| crystal | symmetry | case | method | remark | result |
|---|---|---|---|---|---|
| Ag2Se3 | Fdd2, orthorhombic | - | MACE-MPA-0 (machine-learned potential) | - | G_VRH 7.53 GPa; Hill Young's modulus E_H 20.69 GPa; Poisson's ratio ν_H in the Hill approximation 0.374; polycrystalline longitudinal elastic wave velocity v_l 2.558 km s⁻¹; transverse acoustic velocity v_T in polycrystalline form 1.147 km s⁻¹; elastic-constant Debye temperature T_D 129.6 K |
| Nb3Au | Pm-3n | -2.4% biaxial strain in the (001) plane | SevenNet-l3i5 (machine-learned potential) | - | energy difference ΔE with respect to the unstrained lattice 19.02 meV per atom; average in-plane stress (tensile positive) -7.226 GPa |
| O3-NaCoO2 | R-3m | +1% uniaxial strain along [1-100], other dimensions held | DFT (PBEsol) | - | lowest zone-center optical phonon frequency (negative if imaginary) 191.8 cm^-1 |
| C4O6 | P21/c, monoclinic | - | HSE06+D3(BJ) | - | average electron effective mass 0.73 m₀ |
| wurtzite AsIn | - | applied [0001]–[1-100] shear of +6.75% | PET-OMat-S (machine-learned potential) | - | energy difference ΔE with respect to the unstrained lattice 8.864 meV per atom; σ_shear 1.417 GPa |
| AuS3SnY | Cmcm, orthorhombic | (001) biaxial strain, ε = -0.75% | DFT (PBEsol) | - | direction-averaged hole mass m_h (harmonic mean) 0.334 m₀; energy difference ΔE with respect to the unstrained lattice 0.758 meV per atom; average in-plane stress (tensile positive) -0.638 GPa |
| MgAgZn2Se4 | Ama2 | - | optPBE-vdW | doubtful: it includes the strain energy of another functional's geometry | E − E(I-42m ordering) -11.46 meV per atom |
| CrInTe4 | P2/m, monoclinic | - | M06-SX | - | maximum local spin moment 3.367 Bohr magnetons |